First-principles data

crystal; space group; system; method; result
wurtzite-stannite ZnCu₂GeS₄; Pmn2₁; indium on the germanium site, 1 in 4; DFT-r2SCAN; "lattice constant a 7.447 Å; lattice constant b 6.525 Å; lattice constant c 6.211 Å; mean distance from the doped site to its 4 nearest neighbours 2.451 Å; change in volume per atom 1.809 %"
In4GaAs3Sb2; R3m; (11-20) surface, 4.4 Å film; DFT-r2SCAN; electron affinity 3.61 eV